With r²SCAN+rVV10//rev-vdW-DF2, we obtain for the reaction SiHC(CH3)(NCH3)2* → Me-amd* + SiH* on Ni/Si-terminated NiSi(010) (axes b < a < c) (Me-amd: N,N'-dimethylacetamidinate) (remark: the same calculation in rev-vdW-DF2 missed its lab check) an activation energy from the adsorbed reactant of 0.39 eV.

With r²SCAN+rVV10//rev-vdW-DF2, we obtain for CH3CH2I(ads) → C2H5(ads) + I(ads) on Mo(110) at a F precoverage of 10.7 nm⁻² (1.12 nm² cell) (remark: the same calculation in rev-vdW-DF2 missed its lab check on clean surfaces' barriers; the layer has a lower arrangement that the search missed; the layer rearranges into a higher form than its reference, and a lower one may exist; further bonds break past the saddle) an activation energy from the adsorbed reactant of 0.21 eV and a change in transition-state energy from the clean surface, with both energies relative to the gas of 0.39 eV.

Calculations on the reaction Si3H8* → SiH3SiH2SiH2* + H* on Si-terminated C54-TiSi2(111) precovered with 3.9 (Cp) per nm² (1.82 nm² cell) with optB88-vdW//rev-vdW-DF2 (remark: the same calculation in rev-vdW-DF2 missed its lab check on clean surfaces' barriers; it may split as it lands; the layer has a lower arrangement that the search missed; the barrier may be too high, as the path starts above the reactants' lowest state; the barrier may be too low, as DFT didn't follow the whole path) yield an activation energy from the adsorbed reactant of 1.79 eV.

With optB88-vdW//rev-vdW-DF2, we obtain for decomposition of adsorbed SiH(CH3)3 to adsorbed SiH(CH3)2 and adsorbed CH3 on Ir(111) with 11.6 preadsorbed F atoms per nm² (1.03 nm² cell) (remark: the same calculation in rev-vdW-DF2 missed its lab check on clean surfaces' barriers; an adsorbed state may be short-lived; only an estimate, as no saddle converged) an activation energy from the adsorbed reactant of 0.83 eV.

With RPBE//rev-vdW-DF2, we obtain for PF2O* → PFO* + F* on Co(0001) an activation energy from the adsorbed reactant of 1.05 eV.

With optB88-vdW//rev-vdW-DF2, we obtain for bond scission SiCl4* → SiCl3* + Cl* on Ru/Si-terminated CsCl-structure RuSi(110) bearing 2.1 coadsorbed trimethylenemethane per nm² (0.97 nm² cell, tmm: trimethylenemethane) (remark: the same calculation in rev-vdW-DF2 missed its lab check on clean surfaces' barriers; DFT didn't follow the whole path) an activation energy from the adsorbed reactant of 0.74 eV and a transition-state energy relative to the gas-phase reactant of 0.09 eV.

With r²SCAN+rVV10//rev-vdW-DF2, we obtain for transfer of one H atom from adsorbed cyclo[C(CHCH2)CHCHCHCH] to the surface, giving cyclo[C(CHCH)CHCHCHCH]*, on the aluminum-terminated (10-11) facet of Ni2Al3 (remark: the same calculation in rev-vdW-DF2 missed its lab check) an activation energy from the adsorbed reactant of 1.85 eV.

Calculations on surface decomposition of SiCl2I2* to SiClI2* + Cl* on the Si termination of Mo5Si3(110) with RPBE//rev-vdW-DF2 (remark: DFT didn't follow the whole path; the reactant is unbound in this method, so this means little) yield an activation energy from the adsorbed reactant of 0.07 eV.

With r²SCAN+rVV10//rev-vdW-DF2, we obtain for Mo(C6H6)2(ads) → Mo(C6H6)(ads) + C6H6(ads) on Si-terminated MoSi2(112) (tetragonal phase) precovered with 4.8×10¹⁴ H atoms/cm² (1.65 nm² cell) (remark: the same calculation in rev-vdW-DF2 missed its lab check on clean surfaces' barriers; the path may rise further; only an estimate, as no saddle converged) an activation energy from the adsorbed reactant of 2.02 eV and a transition-state energy relative to the gas-phase reactant of 0.80 eV.

With rev-vdW-DF2, we obtain for Rh(CH2CHCH2)3(ads) → Rh(CH2CHCH2)2(CH2CHCH)(ads) + H(ads) on Rh(111) at an O precoverage of 5.1 nm⁻² (1.57 nm² cell) (remark: this method missed its lab check on clean surfaces' barriers; an adsorbed state may be short-lived) an activation energy from the adsorbed reactant of 0.78 eV.

Calculations on SiHF(ads) → SiH(ads) + F(ads) on HfSi(210) (Si termination, b < c < a setting) with optB88-vdW//rev-vdW-DF2 (remark: the same calculation in rev-vdW-DF2 missed its lab check) yield an activation energy from the adsorbed reactant of 0.14 eV.

With rev-vdW-DF2, we obtain for Ta(CH3O)4(NH3)* dissociation into Ta(CH3O)4* + NH3* on the nitrogen-terminated (10-11) surface of ε-TaN (remark: this method missed its lab check) an activation energy from the adsorbed reactant of 0.66 eV.

With optB88-vdW//rev-vdW-DF2, we obtain for the reaction SiCl4* → SiCl3* + Cl* on Si-terminated NbSi2(10-12) precovered with 6.5 CH3 per nm² (1.53 nm² cell) (remark: the same calculation in rev-vdW-DF2 missed its lab check on clean surfaces' barriers; the surface itself rearranges; the barrier may be too high, as the path starts above the reactants' lowest state; may include a further rebuilding of the surface; the barrier may be too low, as DFT didn't follow the whole path) an activation energy from the adsorbed reactant of 1.49 eV.

Calculations on the reaction Ni(CH2CHCH2)(Cp)* → Ni(CH2CCH2)(Cp)* + H* on Si-terminated NiSi2(111) precovered with 7.8 Cl per nm² (1.15 nm² cell) with rev-vdW-DF2 (remark: this method missed its lab check on clean surfaces' barriers; the surface itself rearranges; the layer rearranges into a higher form than its reference, and a lower one may exist) yield an activation energy from the adsorbed reactant of 3.02 eV and a transition-state energy relative to the gas-phase reactant of 2.35 eV.

With optB88-vdW//rev-vdW-DF2, we obtain for dissociation of adsorbed AlCl3 into AlCl2* and Cl* on Al-terminated Al3Ti(110) bearing 3.6 N(CH3)2 per nm² (1.4 nm² cell) (remark: the same calculation in rev-vdW-DF2 missed its lab check on clean surfaces' barriers; the barrier may be too high, as the path starts above the reactants' lowest state) an activation energy from the adsorbed reactant of 1.28 eV, a transition-state energy relative to the gas-phase reactant of -0.49 eV and a change in transition-state energy from the clean surface, with both energies relative to the gas of 1.30 eV.

With r²SCAN+rVV10//rev-vdW-DF2, we obtain for the reaction BH3* → BH2* + H* on Pt(111) (remark: the same calculation in rev-vdW-DF2 missed its lab check; the saddle is mainly another motion than the bond's breaking; further bonds break past the saddle) an activation energy from the adsorbed reactant of 0.03 eV and a transition-state energy relative to the gas-phase reactant of -2.79 eV.

Calculations on the reaction SiH2I2* → SiH2I* + I* on Co/Si-terminated CoSi(100) precovered with 1.9 (EtCp) per nm² (1.56 nm² cell) with rev-vdW-DF2 (remark: this method missed its lab check on clean surfaces' barriers; it may split as it lands; the barrier may be too low, as DFT didn't follow the whole path) yield an activation energy from the adsorbed reactant of 0.73 eV.

With rev-vdW-DF2, we obtain for MoCl* dissociation to Mo* + Cl* on Si-terminated Mo3Si(110) at a preadsorbed O density of 5.9 nm⁻² (1.35 nm² cell) (remark: this method missed its lab check on clean surfaces' barriers; the barrier may be too high, as the path starts above the reactants' lowest state; the layer rearranges into a higher form than its reference, and a lower one may exist) an activation energy from the adsorbed reactant of 1.12 eV and a change in transition-state energy from the clean surface, with both energies relative to the gas of -0.03 eV.

Calculations on the reaction CH3C(CH2)CH2* → tmm* + H* on Al/Cu-terminated η2-CuAl(001) (axes b < c < a) (tmm: trimethylenemethane) with RPBE//rev-vdW-DF2 (remark: the barrier may be too low, as DFT didn't follow the whole path) yield an activation energy from the adsorbed reactant of 1.00 eV.

With RPBE//rev-vdW-DF2, we obtain for CH3CH2OH* dissociation to CH3CH2O* and H* on Ru(0001) with 1.9 preadsorbed methylcyclopentadienyl groups per nm² (1.59 nm² cell) (remark: the reactant is unbound in this method, so this means little) an activation energy from the adsorbed reactant of 0.67 eV.

With r²SCAN+rVV10//rev-vdW-DF2, we obtain for *CH2CHCH2 → *CH2CHCH + *H on the Co/Si-terminated CoSi2(110) facet (remark: the same calculation in rev-vdW-DF2 missed its lab check) an activation energy from the adsorbed reactant of 0.62 eV.

Calculations on the reaction SiHCl3* → SiHCl2* + Cl* on Si-terminated MnP-type RhSi(011) (axes b < a < c) precovered with 3.8 PF3 per nm² (1.58 nm² cell) with rev-vdW-DF2 (remark: this method missed its lab check on clean surfaces' barriers) yield an activation energy from the adsorbed reactant of 1.35 eV and a transition-state energy relative to the gas-phase reactant of 0.96 eV.

With r²SCAN+rVV10//rev-vdW-DF2, we obtain for the reaction CH3CH(CH3)CH3* → CH3CH(CH2)CH3* + H* on Al-terminated NiAl(100) (remark: the same calculation in rev-vdW-DF2 missed its lab check) an activation energy from the adsorbed reactant of 1.06 eV and a transition-state energy relative to the gas-phase reactant of 0.67 eV.

Calculations on the reaction Cu(Me-amd)* → Cu(CH3NC(CH2)NCH3)* + H* on Al/Cu-terminated θ-CuAl2(101) (Me-amd: N,N'-dimethylacetamidinate) with r²SCAN+rVV10//rev-vdW-DF2 (remark: the same calculation in rev-vdW-DF2 missed its lab check) yield an activation energy from the adsorbed reactant of 1.56 eV and a transition-state energy relative to the gas-phase reactant of -3.90 eV.